Calculated properties

Task: estimate the r2SCAN on r2SCAN+rVV10 geometries result for a surface Al atom (bonded to 6 Ni and 4 Al, and to Cl of the adsorbate; level with the adsorbate-free surface's top heavy atom; one of 3 alike) beside reacted PCl3 (split into P (on Al and Ni) and 3 × Cl (on Al and Ni)) on clean (110) surface of NiAl (areal coverage of 1.08 per square nanometer) (remark: other products may be lower).
Answer: Bader effective charge of aluminum in the ground state 1.74 e, Bader atomic charge q(Al) in the core-hole final state, hole charge counted 0.25 e and spread of the Al 2p3/2 initial-state shifts across like atoms (highest minus lowest) 0.14 eV

Task: estimate the r2SCAN on r2SCAN+rVV10 geometries result for a surface Al atom (bonded to 6 Ru and Al, and to F of the adsorbate; 0.2 Å above the adsorbate-free surface's top heavy atom; one of 2 alike) beside intact adsorbed WF6 on bare RuAl(110) (coverage 1.00 per nm²) (remark: partly dissociated, with a bond stretched by over 18%; at best metastable, as a reacted form is lower).
Answer: Bader effective charge of aluminum in the ground state 1.90 e and Bader atomic charge q(Al) in the core-hole final state, hole charge counted 0.72 e